Within r²SCAN, tungsten at an interstitial site ($\mathrm{W_{i}}$) in monoclinic HfO$_2$ (total magnetic moment 0 μB for q = +2 and 1 μB for q = +1) (remark: the carrier changes its orbital on the way; from an extrapolated curve; such barriers missed their lab check, and real ones can be far lower) is found to have a classical thermal barrier for electron capture from the 1D configuration-coordinate model, starting charge state +2 of 0.01 eV.
Within r²SCAN, an oxygen divacancy ($\mathrm{Vac_{O}}$–$\mathrm{Vac_{O}}$) in corundum (Al$_2$O$_3$) (total magnetic moment 0 μB for q = +2 and 1 μB for q = +1) (remark: such barriers missed their lab check, and real ones can be far lower) is found to have a classical thermal barrier for electron capture from the 1D configuration-coordinate model, starting charge state +2 of 2.33 eV, a Marcus barrier for electron capture in charge state +2 of 2.23 eV, a height of the crossing point above the initial-state minimum in the configuration coordinate diagram, hole capture at q = +1 of 0.77 eV and a hole capture barrier from Marcus theory (initial charge state +1) of 0.72 eV.